When monoclinic Ti3V2C5 (C2/m, monoclinic) is calculated with r2SCAN meta-GGA, the volume per atom is 10 Å3/atom.
We ran r²SCAN+D3(BJ) on rhombohedral HfSeHBr (R3m, rhombohedral) and found that its volume per atom is 19 Å3/atom.
When Y2Pd6B (R-3m) is calculated with r2SCAN meta-GGA, the volume per atom is 16 Å3/atom.
When monoclinic GeSi2C3 (Cm, monoclinic) is calculated with r2SCAN meta-GGA, the volume per atom is 11 Å3/atom.
We ran r2SCAN meta-GGA on Hg2SeTe (Fdd2) and found that its volume per atom is 33 Å3/atom.
We ran r²SCAN+SOC on tetragonal HfZrAuAg (P4mm, tetragonal) and found that its volume per atom is 20 Å3/atom.
We ran MACE-MPA-0+D3(BJ) (machine-learned potential) on orthorhombic Bi2S2Se (Immm, orthorhombic) and found that its volume per atom is 29 Å3/atom.
When orthorhombic Sr3SSe2 (Immm, orthorhombic) is calculated with r2SCAN meta-GGA, the volume per atom is 30 Å3/atom.
We ran DFT (PBEsol) on CsScS2 (P63/mmc) and found that its volume per atom is 25 Å3/atom.
When Sr2LiAgTe2F2 (P-4m2) is calculated with HSE06 hybrid DFT, the volume per atom is 23 Å3/atom.
We ran PET-OMat-S (machine-learned potential) on rhombohedral Zr2VCu3 (R-3m, rhombohedral) and found that its volume per atom is 16 Å3/atom.
We ran OFR2 on V6CrRu (P4/mmm) and found that its volume per atom is 13 Å3/atom.
We ran r2SCAN meta-GGA on PdPt2Al (P4/mmm) and found that its volume per atom is 15 Å3/atom.
When orthorhombic Nb4Mo3Ru (Pmmm, orthorhombic) is calculated with PET-OMAD-S (machine-learned potential), the volume per atom is 16 Å3/atom.
We ran rSCAN on monoclinic Ba4Mg4Bi2SbAsH4 (Pm, monoclinic) and found that its volume per atom is 26 Å3/atom.
When trigonal AsSCl (P3m1, trigonal) is calculated with PBEsol+D3, the volume per atom is 21 Å3/atom.